{"formula": "MnCl₂", "sg": "P1̄, No. 2", "xc": "PBE", "total magnetic moment per atom [μB per atom]": 0.0}
{"formula": "Hf₂Ni₃Be₁₄", "sg": "R3m, No. 160", "xc": "r²SCAN", "total magnetic moment per atom [μB per atom]": 0.0}
{"formula": "La₃Bi₅O₈Te₄", "sg": "P4mm, No. 99", "xc": "r2SCAN+D4", "total magnetic moment per atom [μB per atom]": 0.0}
{"formula": "Ta₄Ir₇Si₆", "sg": "Im3̄m, No. 229", "xc": "PBE", "total magnetic moment per atom [μB per atom]": 0.1}
{"formula": "Rb₂CuVSe₄", "sg": "Fddd, No. 70", "xc": "r2SCAN+rVV10", "total magnetic moment per atom [μB per atom]": 0.0}
{"formula": "BaPdHgPb₂", "sg": "P4/nmm, No. 129", "xc": "r²SCAN", "total magnetic moment per atom [μB per atom]": 0.0}
{"formula": "NdRu₂SiC", "sg": "Cmcm, No. 63", "xc": "PBE", "remark": "4f moments left out", "total magnetic moment per atom [μB per atom]": 0.0}
{"formula": "Sc(HF₂)F₂", "sg": "R3, No. 146", "xc": "r²SCAN", "total magnetic moment per atom [μB per atom]": 0.0}
{"formula": "Ba₂Bi₂O₅", "sg": "P2₁/m, No. 11", "xc": "PBE", "total magnetic moment per atom [μB per atom]": 0.0}
{"formula": "YPdCdGe₂", "sg": "I4̄m2, No. 119", "xc": "r²SCAN", "total magnetic moment per atom [μB per atom]": 0.0}
{"formula": "CoMnF₈", "sg": "Imm2, No. 44", "xc": "r2SCAN+U", "total magnetic moment per atom [μB per atom]": 0.4}
{"formula": "Tm₃O₃(BO₃)", "sg": "R3̄, No. 148", "xc": "PBE", "remark": "4f moments left out", "total magnetic moment per atom [μB per atom]": 0.0}
{"formula": "LiBaP", "sg": "P6̄m2, No. 187", "xc": "r²SCAN", "total magnetic moment per atom [μB per atom]": 0.0}
{"formula": "Sr₂TiSnO₆", "sg": "P2₁/c, No. 14", "xc": "r²SCAN", "total magnetic moment per atom [μB per atom]": 0.0}
{"formula": "CaGeP₂", "sg": "I4̄2d, No. 122", "xc": "r2SCAN+rVV10", "total magnetic moment per atom [μB per atom]": 0.0}
{"formula": "CsSrCl₃", "sg": "Cmcm, No. 63", "xc": "r2SCAN+rVV10", "total magnetic moment per atom [μB per atom]": 0.0}
{"formula": "SrThBr₆", "sg": "R3̄, No. 148", "xc": "r2SCAN+rVV10", "total magnetic moment per atom [μB per atom]": 0.0}
{"formula": "CrFe₂AlGe₂", "sg": "Cmmm, No. 65", "xc": "r²SCAN", "total magnetic moment per atom [μB per atom]": 1.0}
{"formula": "Ca₂CuO₃", "sg": "Immm, No. 71", "xc": "r2SCAN+rVV10", "total magnetic moment per atom [μB per atom]": 0.0}
{"formula": "Na₅Li(O₂)₃", "sg": "P6̄m2, No. 187", "xc": "r²SCAN", "total magnetic moment per atom [μB per atom]": 0.0}
{"formula": "CsHgOF", "sg": "Cmc2₁, No. 36", "xc": "HSE06", "total magnetic moment per atom [μB per atom]": 0.0}
{"formula": "HgSnMo₂S₄", "sg": "R3̄m, No. 166", "xc": "r2SCAN+rVV10", "total magnetic moment per atom [μB per atom]": 0.0}
{"formula": "Mg₅Be₃B₁₂", "sg": "R3̄m, No. 166", "xc": "PBE", "total magnetic moment per atom [μB per atom]": 0.0}
{"formula": "KGdTe2", "sg": "R-3m", "xc": "PBE", "total magnetic moment per atom [μB per atom]": 0.0}
{"formula": "ScUHf₂N₄", "sg": "R3m, No. 160", "xc": "r²SCAN", "remark": "the magnetic order is undecided", "total magnetic moment per atom [μB per atom]": 0.3}
{"formula": "TbCuO₂", "sg": "R3̄m, No. 166", "xc": "r²SCAN", "remark": "4f moments left out", "total magnetic moment per atom [μB per atom]": 0.0}
{"formula": "Fe₂ON", "sg": "Cm, No. 8", "xc": "r2SCAN+rVV10", "total magnetic moment per atom [μB per atom]": 0.0}
{"formula": "Cs₂FeCl₄", "sg": "I4/mmm, No. 139", "xc": "r2SCAN+U+rVV10", "total magnetic moment per atom [μB per atom]": 0.0}
{"formula": "InTaO₃", "sg": "P4mm, No. 99", "xc": "PBE", "total magnetic moment per atom [μB per atom]": 0.0}
{"formula": "Li₂HgO₂", "sg": "R3̄, No. 148", "xc": "r²SCAN", "total magnetic moment per atom [μB per atom]": 0.0}
{"formula": "AcCdInO4", "sg": "P4122", "xc": "r²SCAN", "total magnetic moment per atom [μB per atom]": 0.0}
{"formula": "KSbF₆", "sg": "P3̄1c, No. 163", "xc": "r²SCAN", "total magnetic moment per atom [μB per atom]": 0.0}